compound  space group  method  remark  formation energy per atom [eV/atom]
TiNbSe2Te2  P3m1  PET-MAD-S 1.6 (machine-learned potential)  doubtful: it includes the strain energy of another functional's geometry  -0.9